r2SCAN predicts that ordered Cs₀.₅Li₀.₅H (P4/mmm) has a density ρ of 2.90 g cm⁻³, an energy relative to competing phases of 178 meV/atom and an energy of cohesion of 1.92 eV atom⁻¹.
r2SCAN predicts that LiRa3Au (P-6m2) has a density ρ of 5.94 g cm⁻³, an energy of cohesion of 2.18 eV atom⁻¹ and a N(E_F) of 0.44 per eV per atom.